When Rb$_{2}$SmInI$_{6}$ [R3, No. 146] is calculated with r2SCAN+rVV10, the minimum samarium–iodine bond distance d$_{min}$ is 3.07 Å, the minimum indium–iodine bond distance d$_{min}$ is 3.34 Å and the minimum rubidium–iodine bond distance d$_{min}$ is 3.62 Å.

When La$_{2}$Pt$_{4}$GeAs$_{3}$ [P$\bar{4}$m2, No. 115] is calculated with r2SCAN meta-GGA, the minimum platinum–arsenic bond distance d$_{min}$ is 2.48 Å, the minimum platinum–germanium bond distance d$_{min}$ is 2.52 Å and the minimum lanthanum–platinum bond distance d$_{min}$ is 3.32 Å.

When La$_{6}$P$_{2}$Se$_{3}$S [C2/m, No. 12] is calculated with r2SCAN+rVV10, the minimum lanthanum–phosphorus bond distance d$_{min}$ is 2.93 Å, the minimum lanthanum–sulfur bond distance d$_{min}$ is 2.96 Å and the minimum lanthanum–selenium bond distance d$_{min}$ is 3.07 Å.

We ran r2SCAN meta-GGA on LaCu$_{2}$AsN [Cmcm, No. 63] and found that its minimum copper–nitrogen bond distance d$_{min}$ is 1.98 Å, its minimum copper–arsenic bond distance d$_{min}$ is 2.45 Å and its minimum lanthanum–nitrogen bond distance d$_{min}$ is 2.62 Å.

When Zn(NH$_{3}$)$_{2}$(NH$_{2}$)Br [P2$_{1}$/c, No. 14] is calculated with r2SCAN+rVV10, the minimum nitrogen–hydrogen bond distance d$_{min}$ is 1.02 Å, the minimum zinc–nitrogen bond distance d$_{min}$ is 1.97 Å and the minimum hydrogen–bromine bond distance d$_{min}$ is 2.50 Å.

We ran r2SCAN+rVV10 on HfS$_{2}$ [P6$_{3}$/mmc, No. 194] and found that its minimum hafnium–sulfur bond distance d$_{min}$ is 2.54 Å.

When RbUTaS$_{6}$ [P312, No. 149] is calculated with r2SCAN+rVV10, the minimum tantalum–sulfur bond distance d$_{min}$ is 2.44 Å, the minimum uranium–sulfur bond distance d$_{min}$ is 2.54 Å and the minimum rubidium–sulfur bond distance d$_{min}$ is 3.30 Å.

We ran r2SCAN meta-GGA on Ni7GaBi2As2 [I4/mmm] and found that its minimum nickel–arsenic bond distance d$_{min}$ is 2.30 Å, its minimum nickel–gallium bond distance d$_{min}$ is 2.50 Å, its Ni–Ni nearest-neighbor distance is 2.50 Å and its minimum nickel–bismuth bond distance d$_{min}$ is 2.64 Å.

We ran r2SCAN+rVV10 on C$_{15}$H$_{12}$N$_{2}$O$_{2}$ [P$\bar{1}$, No. 2] and found that its minimum carbon–hydrogen bond distance d$_{min}$ is 1.08 Å, its minimum carbon–oxygen bond distance d$_{min}$ is 1.21 Å, its minimum carbon–nitrogen bond distance d$_{min}$ is 1.33 Å and its C–C nearest-neighbor distance is 1.38 Å.

When Zr$_{6}$CuSn$_{2}$ [P$\bar{6}$2m, No. 189] is calculated with r2SCAN meta-GGA, the minimum zirconium–copper bond distance d$_{min}$ is 2.67 Å and the minimum zirconium–tin bond distance d$_{min}$ is 3.01 Å.

We ran r2SCAN meta-GGA on HfCoAl$_{2}$ [Cmcm, No. 63] and found that its minimum cobalt–aluminum bond distance d$_{min}$ is 2.40 Å and its minimum hafnium–cobalt bond distance d$_{min}$ is 2.59 Å.

When ThOsH$_{6}$ [R$\bar{3}$m, No. 166] is calculated with r2SCAN meta-GGA, the minimum osmium–hydrogen bond distance d$_{min}$ is 1.68 Å and the minimum thorium–hydrogen bond distance d$_{min}$ is 2.50 Å.

We ran r2SCAN meta-GGA on Ru$_{2}$Ir [Cm, No. 8] and found that its minimum ruthenium–iridium bond distance d$_{min}$ is 2.65 Å and its Ru–Ru nearest-neighbor distance is 2.65 Å.

When NbVWMo$_{2}$ [P2$_{1}$/m, No. 11] is calculated with r2SCAN meta-GGA, the minimum vanadium–molybdenum bond distance d$_{min}$ is 2.67 Å, the Mo–Mo nearest-neighbor distance is 2.69 Å, the minimum vanadium–tungsten bond distance d$_{min}$ is 2.69 Å and the minimum niobium–molybdenum bond distance d$_{min}$ is 2.72 Å.

We ran r2SCAN meta-GGA on Ti4Cu2O [Fd-3m] and found that its minimum titanium–oxygen bond distance d$_{min}$ is 2.12 Å and its minimum titanium–copper bond distance d$_{min}$ is 2.47 Å.

We ran r2SCAN+rVV10 on ordered Ba$_{0.5}$Sr$_{0.5}$Br$_{2}$ [R$\bar{3}$m, No. 166] and found that its minimum strontium–bromine bond distance d$_{min}$ is 3.16 Å and its minimum barium–bromine bond distance d$_{min}$ is 3.28 Å.

When CsIn$_{2}$CrF$_{6}$ [Pnnm, No. 58] is calculated with r2SCAN+U, the minimum chromium–fluorine bond distance d$_{min}$ is 1.93 Å, the minimum indium–fluorine bond distance d$_{min}$ is 2.32 Å and the minimum cesium–fluorine bond distance d$_{min}$ is 3.01 Å.

When La$_{2}$AgGa$_{7}$ [P$\bar{4}$m2, No. 115] is calculated with r2SCAN meta-GGA, the Ga–Ga nearest-neighbor distance is 2.47 Å, the minimum silver–gallium bond distance d$_{min}$ is 2.61 Å and the minimum lanthanum–gallium bond distance d$_{min}$ is 3.35 Å.

When Rb3HoTm2S6 [C2/m] is calculated with r2SCAN+rVV10, the minimum thulium–sulfur bond distance d$_{min}$ is 2.72 Å, the minimum holmium–sulfur bond distance d$_{min}$ is 2.74 Å and the minimum rubidium–sulfur bond distance d$_{min}$ is 3.28 Å.

When Sc$_{4}$Pt$_{2}$Ag [R$\bar{3}$m, No. 166] is calculated with r2SCAN meta-GGA, the minimum scandium–platinum bond distance d$_{min}$ is 2.74 Å and the minimum scandium–silver bond distance d$_{min}$ is 2.89 Å.

We ran r2SCAN meta-GGA on La$_{3}$Ni$_{2}$Al$_{3}$ [Cmcm, No. 63] and found that its minimum nickel–aluminum bond distance d$_{min}$ is 2.45 Å, its minimum lanthanum–aluminum bond distance d$_{min}$ is 3.07 Å and its minimum lanthanum–nickel bond distance d$_{min}$ is 3.10 Å.

We ran r2SCAN meta-GGA on Tl$_{2}$Ge$_{2}$O$_{7}$ [Fd$\bar{3}$m, No. 227] and found that its minimum germanium–oxygen bond distance d$_{min}$ is 1.90 Å and its minimum thallium–oxygen bond distance d$_{min}$ is 2.15 Å.

We ran r2SCAN+U on Bi$_{2}$MgFeO$_{6}$ [R3, No. 146] and found that its minimum iron–oxygen bond distance d$_{min}$ is 1.96 Å, its minimum magnesium–oxygen bond distance d$_{min}$ is 2.06 Å and its minimum bismuth–oxygen bond distance d$_{min}$ is 2.25 Å.

When FeNb$_{2}$VSe$_{10}$ [Pm, No. 6] is calculated with r2SCAN+rVV10, the Se–Se nearest-neighbor distance is 2.36 Å, the minimum iron–selenium bond distance d$_{min}$ is 2.42 Å, the minimum vanadium–selenium bond distance d$_{min}$ is 2.45 Å and the minimum niobium–selenium bond distance d$_{min}$ is 2.63 Å.

We ran r2SCAN meta-GGA on NbNiCu [P$\bar{6}$m2, No. 187] and found that its minimum nickel–copper bond distance d$_{min}$ is 2.41 Å and its Nb–Nb nearest-neighbor distance is 2.61 Å.

When KPbAcCl6 [P42nm] is calculated with r2SCAN+rVV10, the minimum actinium–chlorine bond distance d$_{min}$ is 2.88 Å, the minimum lead–chlorine bond distance d$_{min}$ is 2.88 Å and the minimum potassium–chlorine bond distance d$_{min}$ is 3.01 Å.

When C6H7NO2 [P-1] is calculated with r2SCAN+rVV10, the minimum hydrogen–oxygen bond distance d$_{min}$ is 0.99 Å, the minimum carbon–hydrogen bond distance d$_{min}$ is 1.08 Å, the minimum carbon–nitrogen bond distance d$_{min}$ is 1.34 Å and the C–C nearest-neighbor distance is 1.38 Å.

We ran r2SCAN meta-GGA on NdPmO2S [P3m1] and found that its minimum promethium–oxygen bond distance d$_{min}$ is 2.36 Å, its minimum neodymium–oxygen bond distance d$_{min}$ is 2.37 Å and its minimum promethium–sulfur bond distance d$_{min}$ is 2.97 Å.

When BaAg$_{8}$Se$_{6}$ [R$\bar{3}$, No. 148] is calculated with r2SCAN+rVV10, the minimum silver–selenium bond distance d$_{min}$ is 2.59 Å and the minimum barium–selenium bond distance d$_{min}$ is 3.25 Å.

We ran r2SCAN meta-GGA on Sr$_{3}$In [Immm, No. 71] and found that its minimum strontium–indium bond distance d$_{min}$ is 3.41 Å.

We ran r2SCAN+rVV10 on C$_{14}$H$_{20}$N$_{2}$NaO$_{2}$P [Cc, No. 9] and found that its minimum carbon–hydrogen bond distance d$_{min}$ is 1.08 Å, its minimum carbon–nitrogen bond distance d$_{min}$ is 1.37 Å, its minimum carbon–oxygen bond distance d$_{min}$ is 1.44 Å, its minimum phosphorus–nitrogen bond distance d$_{min}$ is 1.65 Å and its minimum sodium–oxygen bond distance d$_{min}$ is 2.30 Å.

We ran r2SCAN meta-GGA on YGeF$_{7}$ [P2$_{1}$, No. 4] and found that its minimum germanium–fluorine bond distance d$_{min}$ is 1.79 Å and its minimum yttrium–fluorine bond distance d$_{min}$ is 2.15 Å.